DFT (r2SCAN) gives H impurity in the Σ5 (001) twist GB of fcc Rh (lowest-energy interstitial site, one solute atom per 0.72 nm²) (remark: this method missed its lab check) a solute binding energy relative to an interstitial site in bulk Rh, negative if bound of -0.28 eV.